- the reaction Ru(EtCp)* → Ru(cyclo[C(CH2CH2)CHCHCHCH])* + H* on Ru(10-11): RPBE//rev-vdW-DF2 energy barrier for the surface reaction from the adsorbed initial state 0.81 eV
- electron-impact fragmentation of SO₂Br₂ gas into a rearranged SO₂Br⁺ cation and the atomic anion Br⁻: PBE0-D3(BJ)//ωB97X-D3(BJ) (remark: not checked against measurements) thermodynamic threshold energy at 0 K 8.58 eV
- baddeleyite-type hafnium(IV) oxide, substitutional boron on the hafnium site, charge 0, spin 1/2, about C1 symmetry: PBEsol on HSE06 geometries total spin-up minus spin-down population of the B atoms 0.00 electrons, total spin-up minus spin-down population of the Hf atoms -0.02 electrons, total spin-up minus spin-down population of the O atoms 1.02 electrons
- porous organosilicate glass (SiCOH) with two methyl groups to three Si (modelled as Si27C18O45H54), reaction Si-O + HF → Si-F + H-O of one molecule with one Si-O bond, at one 1.63 Å bond picked as typical, with the attacked Si bonded to 3 O and 1 C, and the leaving O to 2 Si at an angle of 133° to the bond, in the product: r²SCAN+rVV10 (remark: the glass is a bond-switching model) leaving-group distance d(Si–O_lg) at the attacked Si 2.97 Å, r(Si_attacked–F_molecule) 1.60 Å, d(F_molecule–H_transferred) 3.30 Å, O···H distance (leaving atom to transferred atom) 0.97 Å
- aqueous cleavage of the Si-H bond of Si(SiH3)(CH3)(OH)-H (a cluster model of silicon with carbon) by HF2⁻, 3 further explicit waters, etchant at 1 mol/L, associative path: ωB97M-V/SMD//B3LYP-D4 (remark: this method missed its lab check; the change with temperature is unreliable) ΔG‡ at 80 °C (maximum rise in G from the reactants or any prior minimum) 70.0 kJ/mol, decadic logarithm of the Eyring–Polanyi rate per bond in s⁻¹ at 80 °C with etchant at 1 mol dm⁻³ 2.5
- thermal ALD cycle RhH(PF₃)₄ → purge → AlCl₃ → purge → H₂ → purge for RhAl on the Al/Rh-terminated (110) surface of RhAl, doses: 10 Pa for 2 s then 100 Pa for 10 s then 100 Pa for 10 s, with 5 s purges: a mean-field microkinetic model on r²SCAN+rVV10//rev-vdW-DF2 (worse than guessing on published processes) (remark: this model missed its lab check; growth from the precursor alone may be false; unlimited, CVD-like growth from an endless supply of gas, with solid Rh2P favoured) net number of Al atoms deposited per unit area per cycle at 300 °C 0.24 atoms/nm², net number of Rh atoms deposited per unit area per cycle at 300 °C 0.24 atoms/nm²
- CuAl (C2/m), Co on Al's site, the 4i Al site whose nearest neighbor is Cu at 2.43 Å, cell with β = 125°: DFT-r2SCAN relaxation volume V_rel calculated with a supercell of 240 lattice sites -2.9 Å3, separation between the defect atom and its nearest Cu neighbour 2.47 Å, Bader charge on the Co point-defect atom -0.18 e, Co defect site moment along the supercell's total magnetic moment 1.79 μ_B
- AlN(0001) with every outermost Al singly capped (NH₂:NH₃ = 3:1), following NH₂ → Br ligand exchange at 1.0 nm⁻², 1.00 nm² cell: r²SCAN+rVV10 (remark: the polar slab has an unscreened field) number of broken back bonds per cell 0.0